[GAM] cubic Cr6AlP (chromium aluminum phosphide) in Pm-3: N(E) within ~0.4 eV of E_F = 0.696 states/eV per atom
[N12-SX] tetragonal Mg-In-Al compound MgInAl in I4mm, neutral vacancy on the indium sublattice (VIn), 27-atom cell: N(E) within ~0.4 eV of E_F = 0.368 states/eV per atom
[HSE03] monoclinic BaLa5Sb6 (barium lanthanum antimonide) in C2/m, hafnium at the lanthanum position (HfLa) (site 3 of 3), 1 in 15: N(E) within ~0.4 eV of E_F = 0.320 states/eV per atom
[r2SCAN+SOC] WPt6In in P4/mmm, neutral W-on-In antisite, 32-atom cell: N(E) within ~0.4 eV of E_F = 0.741 states/eV per atom
[MGGAC] InSe in Pmmn: N(E) within ~0.4 eV of E_F = 0.108 states/eV per atom
[PBEsol] L12 Pt3Sn, calcium at the tin position (CaSn), 1 in 8: N(E) within ~0.4 eV of E_F = 0.418 states/eV per atom
[r2SCAN] orthorhombic Ba-Pt-Ga compound Ba2Pt3Ga in Pmm2: N(E) within ~0.4 eV of E_F = 0.482 states/eV per atom
[r2SCAN] hexagonal YIr6Ge3Si in P-6m2, neutral antisite silicon on the germanium sublattice (SiGe), 33-atom cell: N(E) within ~0.4 eV of E_F = 0.335 states/eV per atom
[r2SCAN] orthorhombic Au-Cu-Al compound AuCuAl in Ama2, neutral vacancy on the aluminum sublattice (VAl), 36-atom cell: N(E) within ~0.4 eV of E_F = 0.275 states/eV per atom
[SCAN] Yb2Sn in P63/mmc, neutral Sn-on-Yb antisite (11-fold site), 36-atom cell: N(E) within ~0.4 eV of E_F = 0.195 states/eV per atom
[PBEsol] tetragonal Hf-Fe-Al compound Hf5Fe4Al in P4/mmm, titanium at the hafnium position (TiHf) (site 1 of 3), 1 in 20: N(E) within ~0.4 eV of E_F = 0.628 states/eV per atom, spin polarization near the Fermi level = 24.35 %, net spin magnetic moment per cell = 3.447 μ_B, maximum local spin moment = 0.587 μ_B
[SCAN+rVV10] hexagonal Cu-Sn compound Cu3Sn in P63/mmc: N(E) within ~0.4 eV of E_F = 0.259 states/eV per atom